PbBiO2F (space group P21/m, monoclinic) was studied in r2SCAN (remark: doubtful), where its directional harmonic mean hole mass ⟨1/mh*⟩⁻¹ equals 1.962 m_0.
Rb2PN5 (space group Fmmm, orthorhombic) was studied in r2SCAN (remark: doubtful), where its directional harmonic mean hole mass ⟨1/mh*⟩⁻¹ equals 8.928 m_0.
CsYIn2Cl6 (space group R3, rhombohedral) was studied in PBEsol, where its directional harmonic mean hole mass ⟨1/mh*⟩⁻¹ equals 1.271 m_0, its Hill-averaged shear modulus GH equals 2.01 GPa, its Young's modulus (Voigt–Reuss–Hill average) equals 5.75 GPa, its C11 equals 20.85 GPa, its C12 equals 18.89 GPa and its C13 equals 11.09 GPa.
Within r2SCAN, BaLaScHfO6 (space group R3) is found to have a directional harmonic mean hole mass ⟨1/mh*⟩⁻¹ of 2.139 m_0 and a Γ-point frequency of the computational cell's topmost phonon branch of 635.9 cm-1.
In2BP3 (space group I-4m2, tetragonal) was studied in AM05 (remark: doubtful: the gap is so narrow that the bands may be inverted), where its directional harmonic mean hole mass ⟨1/mh*⟩⁻¹ equals 0.172 m_0.
Within r2SCAN+D3(BJ), tetragonal antiperovskite Li2HOCl is found to have a directional harmonic mean hole mass ⟨1/mh*⟩⁻¹ of 1.394 m_0.
CaSb2ZrO6 (space group R3, rhombohedral) was studied in PBEsol, where its directional harmonic mean hole mass ⟨1/mh*⟩⁻¹ equals 4.848 m_0.
GaAlBP3 (space group Imm2, orthorhombic) was studied in PBEsol, where its directional harmonic mean hole mass ⟨1/mh*⟩⁻¹ equals 0.280 m_0, its Hill-averaged shear modulus GH equals 62.96 GPa, its Young's modulus (Voigt–Reuss–Hill average) equals 157.3 GPa, its Hill-averaged Poisson ratio equals 0.249 and its HV (empirical estimate) equals 9.507 GPa.
Within PBEsol, Li2HgSe2 (space group I4/mmm, tetragonal) is found to have a directional harmonic mean hole mass ⟨1/mh*⟩⁻¹ of 0.575 m_0.
Ba2ZnO2I2 (space group C2/m, monoclinic) was studied in PBEsol (remark: doubtful), where its directional harmonic mean hole mass ⟨1/mh*⟩⁻¹ equals 1.107 m_0.
Within PBEsol, Cu2GaAlTe4 (space group I-4) is found to have a directional harmonic mean hole mass ⟨1/mh*⟩⁻¹ of 0.175 m_0.
Within LDA, BeSnPAs (space group I212121, orthorhombic) is found to have a directional harmonic mean hole mass ⟨1/mh*⟩⁻¹ of 0.181 m_0.
MgZnO2 (space group R3m) (+2% biaxial strain in the (0001) plane, other dimensions held) was studied in WC (remark: doubtful), where its directional harmonic mean hole mass ⟨1/mh*⟩⁻¹ equals 0.671 m_0.
Na3Li3TePo2 (space group Imm2) was studied in PBEsol (remark: doubtful), where its directional harmonic mean hole mass ⟨1/mh*⟩⁻¹ equals 0.504 m_0.
Within WC, Cs2Li4AsSb (space group Pmm2) (remark: doubtful) is found to have a directional harmonic mean hole mass ⟨1/mh*⟩⁻¹ of 0.363 m_0.
HfPb2GeO8 (space group Cmm2, orthorhombic) was studied in r2SCAN, where its directional harmonic mean hole mass ⟨1/mh*⟩⁻¹ equals 1.857 m_0.
Within r2SCAN+SOC, FrLiCdTeSe (space group C2221, orthorhombic) is found to have a directional harmonic mean hole mass ⟨1/mh*⟩⁻¹ of 0.524 m_0.
Within LDA, ZnPb2HgS4 (space group P-42m, tetragonal) is found to have a directional harmonic mean hole mass ⟨1/mh*⟩⁻¹ of 0.565 m_0.
BeCu2Br4 (space group I-42m, tetragonal) was studied in SCAN+rVV10, where its directional harmonic mean hole mass ⟨1/mh*⟩⁻¹ equals 1.247 m_0.
Within AM05, CsRb3Pb4I12 (space group Pm, monoclinic) is found to have a directional harmonic mean hole mass ⟨1/mh*⟩⁻¹ of 0.761 m_0.
Within r2SCAN, Sr2SeH2 (space group I4/mmm) is found to have a directional harmonic mean hole mass ⟨1/mh*⟩⁻¹ of 0.931 m_0.
Within TM, Cs2AcLaS4 (space group P2/m, monoclinic) (remark: doubtful) is found to have a directional harmonic mean hole mass ⟨1/mh*⟩⁻¹ of 0.800 m_0.
Within r2SCAN, K2CdSnO4 (space group I-4, tetragonal) is found to have a directional harmonic mean hole mass ⟨1/mh*⟩⁻¹ of 1.677 m_0.
BaHCl2 (space group P2/m, monoclinic) was studied in r2SCAN (remark: doubtful), where its directional harmonic mean hole mass ⟨1/mh*⟩⁻¹ equals 1.398 m_0.
Within rev-vdW-DF2, SrCaCdS3 (space group C2/c, monoclinic) is found to have a directional harmonic mean hole mass ⟨1/mh*⟩⁻¹ of 0.730 m_0.
Within optB86b-vdW, AlSnTe3 (space group P-31m) is found to have a directional harmonic mean hole mass ⟨1/mh*⟩⁻¹ of 0.476 m_0.
Within r2SCAN+D4, GaAsO4 (space group I41/amd) is found to have a directional harmonic mean hole mass ⟨1/mh*⟩⁻¹ of 2.034 m_0.
TlHCl (space group I4/mmm, tetragonal) was studied in r2SCAN (remark: doubtful: two programs disagree under PBEsol), where its directional harmonic mean hole mass ⟨1/mh*⟩⁻¹ equals 1.270 m_0.
Within PBEsol, ScInAl2N4 (space group C2/m, monoclinic) (remark: doubtful) is found to have a directional harmonic mean hole mass ⟨1/mh*⟩⁻¹ of 0.528 m_0.
Within PBEsol, Cs2PdClBr3 (space group Amm2) is found to have a directional harmonic mean hole mass ⟨1/mh*⟩⁻¹ of 3.320 m_0, a Hill-averaged shear modulus GH of 5.97 GPa, a Young's modulus (Voigt–Reuss–Hill average) of 14.95 GPa, a Hill-averaged Poisson ratio of 0.252 and a longitudinal wave velocity of the polycrystalline aggregate of 2.150 km/s.
Within mBJ, Sc2InAlN4 (space group R-3m, rhombohedral) is found to have a directional harmonic mean hole mass ⟨1/mh*⟩⁻¹ of 0.747 m_0.
Within TASK, CuAl3As2S2 (space group P-4m2, tetragonal) is found to have a directional harmonic mean hole mass ⟨1/mh*⟩⁻¹ of 0.788 m_0.